At the r²SCAN level, HfGa2Al3 (space group P-4m2, no. 115) shows a calculated E_g of 0.00 eV. At the PBEsol level, Ti3SnO8 (space group P2) shows a calculated E_g of 2.38 eV. According to PBEsol, PtPd2Ge4 (space group P-1) has a calculated E_g of 0.00 eV. According to HSE06, MgLaCu(10-10) surface (space group P-62m, no. 189) (13.2 Å thick) has a calculated E_g of 0.00 eV. According to WC, Cs4STe (space group R-3m) has a calculated E_g of 1.80 eV. At the HSE06 level, the (010) surface of Cu2AsSe2S (space group Cmc21) (7.3 Å film) shows a calculated E_g of 0.00 eV. According to HSE06, Ag2ZnSiO4(100) surface (space group I-4, no. 82) (12.4 Å thick) has a calculated E_g of 2.16 eV. At the HISS level, VPd2 (space group Immm, no. 71) shows a calculated E_g of 0.00 eV.